Calculated properties

HSE06 on r2SCAN+rVV10 geometries predicts that monoclinic (P21/c) Hf0.25Zr0.75O2 with Ge on 3.12% of the cation sites (stress-free, one quasi-random Zr24Hf7GeO64 cell) (remark: not checked against measurements) has an energy difference from the polar Pca2_1 phase, E − E(Pca2_1) of -61.2 meV per formula unit.
PBEsol predicts that a single antimony adatom on the hydrogen-terminated (111) surface of silicon (one hydrogen atom per top-layer atom) (remark: not checked against measurements; it has partly or wholly broken a bond of the surface) has an adatom adsorption energy, E_ads = E(slab+atom) − E(slab) − E(atom) of -1.656 eV.
LC-ωPBE-D3(BJ)/SMD//B3LYP-D4 with no outer waters predicts that the aqueous conversion of [Hg(C2H4NO2)(OH)(H2O)] (distorted seesaw, singlet, ligand bound by 1 amine N and 1 carboxyl O) to [Hg(C2H4NO2)(OH)] (T-shaped, singlet, ligand bound by 1 amine N and 1 carboxyl O) (balanced by liquid water; ligand, in any protonation state: glycinate) (remark: not checked against measurements) has a change in standard Gibbs free energy at 25 °C of -6.1 kJ/mol.
HISS predicts that an H at an O vacancy site in amorphous Sn Zn oxide with Sn and Zn in the atomic ratio 1:1 (mean of the values at the individual sites) (remark: a learned potential made the glass; not checked against measurements; in r2SCAN it would probably ionise first at some sites) has a lowest saddle-point energy relative to the metal-bound H state for a single hop to a hydroxyl, q = +1 of 1.14 eV.
r2SCAN ΔSCF on r2SCAN+rVV10 geometries gives a C atom (bonded to 3 H and N; one of 8 alike) of intact adsorbed Ti(NMe2)4 on bare Ge(100), with buckled dimers (p(2×2)) (coverage 0.78 per nm²) (remark: not checked against measurements) a C 1s core-level shift vs. C bonded to 3 H and N in gas-phase Ti(NMe2)4, averaged over 8 such atoms of -0.10 eV, an initial-state part of the C 1s shift (relative to C bonded to 3 H and N in gaseous Ti(NMe2)4, a mean over 8 such atoms) of 1.46 eV and a final-state (screening) part of the C 1s shift (relative to C bonded to 3 H and N in gaseous Ti(NMe2)4, a mean over 8 such atoms) of -1.56 eV.
PBEsol gives NaCl-type Al0.67Sc0.33N with 2.08% Zn and 2.08% Hf substitution on the cation sublattice (no applied stress, one SQS realization with cell contents Al30Sc16HfZnN48) (remark: the same calculation in r2SCAN+rVV10 missed its lab check) an E − Ewz of 33.5 meV per formula unit.
r2SCAN predicts that an interstitial Zr atom in alpha-quartz GeO2 (ground-state configuration along the migration path) (remark: not checked against measurements) has a relaxation volume at charge +2, Fermi level at the top of the valence band of 23.9 Å^3 and a V_rel (q = +2, EF = CBM) of 37.3 Å^3.
r2SCAN+rVV10 predicts that the band of the bend of OH bonded to Hf and Si (mixed with the Si-O stretch of OH bonded to Si; one mode per cell) at the reacting site before the step O-Hf(OMe)3* → O-HfH(OMe)2* + H2C=O (earlier: Hf(OMe)4 monomer binds at O-H and loses OMe as MeOH) on low-cristobalite SiO2(101) (single-silanol coverage: 4.9 nm⁻²) (cell covering 1.6 square nanometres) (remark: such values missed their lab check in r2SCAN+rVV10) has a harmonic vibrational wavenumber ν̃ of 969 cm⁻¹.
r2SCAN-D4/SMD//B3LYP-D4 gives Si-O bond cleavage in Si(OH)3-OH by HF in aqueous solution (4 additional explicit H₂O, etchant at 1 mol L⁻¹, associative reaction path) (remark: this method missed its lab check) an effective activation Gibbs energy at 25 °C (maximum rise above the lowest preceding minimum, reactants included) of 51.2 kJ/mol and a common logarithm of the transition-state theory (TST) rate per bond per second in 1 molar etchant at 25 °C of 3.8.
r2SCAN+rVV10 predicts that beryllium and tin co-doped zinc blende GaN, 25 at.% Be and 25 at.% Sn on the cation sublattice (no applied stress, one SQS realization with cell contents Ga24Be12Sn12N48) has a V per cation of 22.43 Å^3.
LAK on r2SCAN geometries gives a Ga atom (bonded to 4 O at 1.82 to 1.94 Å) in amorphous Ga-Zn oxide (Ga:Zn = 1:2) (defect-free, quenched sample 4) (remark: such values missed their lab check; a learned potential made the glass) a ⁷¹Ga C_Q of 24.7 MHz.
harmonic transition-state theory on optB88-vdW//rev-vdW-DF2 predicts that CCHCHCO* dissociation to CCHCHC* + O* at the (100) surface of iridium (remark: the same calculation in rev-vdW-DF2 missed its lab check on barriers) has a log10 of the forward rate constant in s⁻¹ at 200 °C of 1.0, a log10 of the forward rate constant in s⁻¹ at 300 °C of 3.0, a log10 of the forward rate constant in s⁻¹ at 400 °C of 4.4 and a common logarithm of the rate constant of the back reaction in s⁻¹ per site, at 300 °C and unit coverages of 4.4.